DFT results

According to DFT (r2SCAN), aluminum incorporated on the germanium sublattice in Sc2GeTe4 (No. 12) (1 in 5) has a substitution energy of -0.29 eV.
According to DFT (r2SCAN), phosphorus incorporated on the selenium sublattice (site 1 of 3) in ordered NbWS2.5Se1.5 (No. 1) (1 in 6) (remark: doubtful: it includes the strain energy of another functional's geometry) has a substitution energy of 1.37 eV.